Computed values

Q: What does r2SCAN give for cleavage on the (211) plane of Nb (Im-3m) (remark: this method missed its lab check; r2SCAN probably overstates the clean faces' magnetism; leaves out plastic flow and lattice trapping)?
A: The ideally brittle (Griffith) mode I toughness, minimised over crack front orientation is 0.59 MPa m^0.5 and the maximum Griffith mode-I fracture toughness over crack-front directions is 0.62 MPa m^0.5.

Task: estimate the r2SCAN+rVV10 result for Ru in an interstitial position in CdTe (remark: this charge state isn't settled).
Answer: dNN(Ru–Te) at q = +2 2.73 Å

Q: What does LC-ωPBE-D3(BJ)/SMD//B3LYP-D4 give for the aqueous HF etching step breaking the Si-O bond of Si(OH)3-OSi(CH3)3 (silylated oxide or low-k film cluster model) (3 additional explicit water molecules, 1 M etchant, associative mechanism) (remark: this method missed its lab check; in ωB97M-V/SMD it lies below a neighboring minimum, so is no barrier from that side)?
A: The Gibbs free energy of the second transition state (H transfer) relative to the separated reactants at 25 °C is 47.7 kJ mol⁻¹.

Task: estimate the HSE06 result for Sr on Hf's site next to Ti on Hf's site in HfO2 (Pca21) (in its lowest form at each charge) (remark: not checked against measurements).
Answer: trace of the relaxation volume tensor for q = -2, EF at the VBM 11.7 Å^3, relaxation volume at charge -2, Fermi level at the bottom of the conduction band 8.8 Å^3, linear strain dependence of the formation energy under in-plane biaxial tension on (001), defect charge -2, Fermi level pinned at the valence band edge -208 meV/% and strain derivative of the defect formation energy under uniaxial tension along [100], charge state -2, Fermi level at the VBM -42 meV/%

Task: estimate the DD-PBE0 on r2SCAN geometries result for an extra Mo atom in hydrogenated amorphous silicon carbonitride (SiCN:H) with 21% H (charge 0, mean over cells' lowest sites) (remark: not checked against measurements; the glass is a bond-switching model; the guest binds to a flaw of the glass in some cells; the glass settled further in some cells).
Answer: solution energy (atomic Mo reference) -4.96 eV

Task: estimate the r2SCAN on HSE06 geometries result for a Pd substitutional in C (No. 227) (charge -1, spin 3/2, about Td symmetry, nucleus: C with 4 C at 1.54 to 1.56 Å, 2.96 Å from the atom with the most spin, mean of 12 alike) (remark: in a test radical the isotropic part was over 25% off the all-electron value).
Answer: isotropic ¹³C hyperfine coupling constant 4.97 MHz and b(¹³C) (where A∥ = a + 2b) -0.40 MHz

Task: estimate the binary-encounter-Bethe (BEB) theory on G0W0 levels//ωB97X-D3(BJ) result for gaseous InCp3 (name: tris(cyclopentadienyl)indium) (remark: this method missed its lab check).
Answer: maximum total ionisation cross section by electron impact 41.8 Å²

Q: What does LAK on r2SCAN geometries give for a Ga atom (bonded to 4 O; 3.14 Å from the defect) at an O vacancy (charge +2; the missing O was bonded to 1 In and 2 Ga; nearest metals Ga at 2.0 Å, In at 2.1 Å, In at 2.8 Å, Ga at 3.0 Å and Ga at 3.1 Å) in amorphous InGaZnO4 quenched at 270 K/ps (remark: such values missed their lab check; a learned potential made the glass)?
A: The ⁷¹Ga quadrupole coupling constant (C_Q) is 22.9 MHz.